Calculations on NaK5Te3 in P-62m, #189 (at the lattice parameters of K5NaSe3) with PBE yield a theoretical band gap of 1.40 eV.
With r²SCAN, we obtain for elpasolite Cs2LiYCl6 in Fm-3m (at 6 GPa) (remark: without LO-TO splitting) a top optical phonon of 339 cm-1.
Calculations on MgGeN2 in R-3m with PBE (remark: doubtful: the gap is so narrow that the bands may be inverted) yield a hole mass (harmonic mean over directions) of 1.027 m_e.
With HSE06, we obtain for Ta2Mn2O7 in Fd-3m, #227 (remark: not the ground state) a theoretical band gap of 3.19 eV.
With PBEsol, we obtain for SrLiP in P-62m, #189 a density of 3.201 g/cm³, a mean distance to the nearest neighbour of 2.864 Å, a lattice constant a of 7.243 Å, a lattice constant c of 4.300 Å and a mean distance from the Sr site to its 15 nearest neighbours of 3.367 Å.
With LDA, we obtain for ordered TlI0.5Br0.5 in P4/mmm, #123 a hole mass (harmonic mean over directions) of 0.244 m_e, a shear modulus (Hill average) of 9.45 GPa, a Young's modulus (Hill average) of 25.52 GPa, an elastic constant C11 of 42.02 GPa and an elastic constant C12 of 36.11 GPa.
Calculations on GaIn2SbAs2 in P3m1, #156 with PET-MAD-S 1.6 (machine-learned potential) yield an elastic constant C44 of 22.68 GPa, a Poisson's ratio (Hill average) of 0.291, a Vickers hardness (empirical estimate) of 3.809 GPa, a longitudinal speed of sound in a polycrystal of 3.936 km/s, a transverse speed of sound in a polycrystal of 2.137 km/s and an elastic Debye temperature of 232.1 K.
With GW (G0W0@PBE), we obtain for ScGaCu2O4 in P-3m1, #164 a theoretical band gap of 2.21 eV.
With PBEsol, we obtain for ordered W0.5Mo0.5Se3 in P4/mmm, #123 an energy of formation of 0.21 eV/atom.
With PET-OMAD-S (machine-learned potential), we obtain for ordered BeZn0.5Cd1.5S0.5Se2.5 in P3m1, #156 a volume of 22.7 Å³/atom.
With PET-OMat-S (machine-learned potential), we obtain for ordered In0.5Ga0.5P0.5Sb0.5 in R3m, #160 a volume of 28.1 Å³/atom.
Calculations on Ti3Hf2CN4 in C2/m, #12 (+3% (100) biaxial strain, out-of-plane dimension fixed) with PET-OMat-S (machine-learned potential) yield an energy relative to the unstrained cell of 35.19 meV/atom and a mean in-plane stress, positive in tension of 16.20 GPa.